First-principles data

- Co₂PtNi₃ intermetallic (Amm2, no. 38), (010) surface, 6.4 Å film: DFT-r2SCAN workfunction 4.49 eV
- Ba₂LaAg₆ intermetallic, (10-10) film, about 7 Å thick ({11-20} on the underlying hexagonal axes), with Au for the outermost Ag: DFT (LDA) workfunction 3.20 eV
- lanthanum nickel aluminum germanide LaNiAl₄Ge₂ (R3̄m, no. 166), (101̄0) surface, 3.6 Å film: DFT-r2SCAN workfunction 4.31 eV
- Sc3BiTe2 (I4/mmm), (110) surface, 11.7 Å film: r2SCAN-L workfunction 3.50 eV
- CaHf2Ir2 (I4/mmm), (100) surface, 6.6 Å film: EV93 workfunction 3.29 eV
- barium calcium niobium oxide Ba₂CaNbO₆ (C2/m, no. 12), (010) surface, 11.9 Å film: DFT (LDA) (remark: doubtful) workfunction 5.40 eV
- IrIn2O6 (Pnnm), (001) surface, 17.4 Å film: DFT-PBEsol workfunction 4.90 eV
- Sc₅TiIn₆ intermetallic (Immm, no. 71), (001) surface, 6.6 Å film: DFT-HSE06 workfunction 3.82 eV
- titanium silicide TiSi, (010) film, about 8 Å thick, with Nb for the outermost Ti: DFT-PBEsol workfunction 3.89 eV
- NbMo₂SSe₅, neutral selenium vacancy (site 1 of 5) in a sheet, 27-atom cell: DFT-HSE06 (remark: doubtful) workfunction 5.59 eV
- yttrium manganese silicide YMn₂Si₂ (I4/mmm, no. 139), (100) surface, 3.8 Å film: PBEsol+SOC workfunction 4.34 eV
- ScZrGa₄ intermetallic (Imm2, no. 44), (010) surface, 6.6 Å film: rev-vdW-DF2 workfunction 4.56 eV